Computed values

crystal; system; theory; remark; ⁹³Nb isotropic hyperfine coupling constant [MHz]; dipolar ⁹³Nb hyperfine coupling T (A∥ = A_iso + 2T) [MHz]
m-HfO2; niobium substituting for hafnium next to nitrogen substituting for oxygen, charge +1, spin 1/2, on the O site with 3 Hf at a mean 2.08 Å, about C1 symmetry, nucleus: Nb with 6 O at 1.92 to 2.20 Å and 1 N at 2.01 Å, part of the defect, 2.01 Å from the atom with the most spin; DD-PBE0 on HSE06 geometries; "transition-metal guests' couplings missed their lab check; this charge is never the stable one"; -46.8; -2.91